Simulation summary

Al(C<sub>2</sub>H<sub>5</sub>)<sub>3</sub>(ads) → Al(C<sub>2</sub>H<sub>5</sub>)<sub>2</sub>(ads) + C<sub>2</sub>H<sub>5</sub>(ads) on Al<sub>3</sub>Ti(110) (Al termination, Cl precoverage 10.0 nm⁻²) (slab area 1.4 × 10⁻¹⁴ cm² per cell) was studied in r²SCAN+rVV10//rev-vdW-DF2 (remark: the same calculation in rev-vdW-DF2 missed its lab check on clean surfaces' barriers; the layer has a lower arrangement that the search missed; the surface itself rearranges; may include a further rebuilding of the surface; no saddle was found on the path), where its energy of the proposed path's top relative to the gas-phase reactant equals -0.41 eV.
Within RPBE//rev-vdW-DF2, HCOOH* → COOH* + H* on Cp-precovered Ru(10-15) (1.8 Cp/nm²) (slab area 1.69 × 10⁻¹⁴ cm² per cell) (remark: any barrier to entering the layer is left out; no saddle, as the path falls straight to the products) is found to have an energy of the proposed path's top relative to the gas-phase reactant of -0.43 eV.
Co(CO)<sub>3</sub>(NO)(ads) → Co(CO)<sub>2</sub>(NO)(ads) + CO(ads) on CoSi<sub>2</sub>(111) (Si termination, Co precoverage 5.4 nm⁻²) (slab area 1.12 × 10⁻¹⁴ cm² per cell) was studied in r²SCAN+rVV10//rev-vdW-DF2 (remark: the same calculation in rev-vdW-DF2 missed its lab check on clean surfaces' barriers; may include the slab's own magnetism; no saddle was found on the path; the top lies below the separated reactants or products), where its energy of the proposed path's top relative to the gas-phase reactant equals -2.98 eV.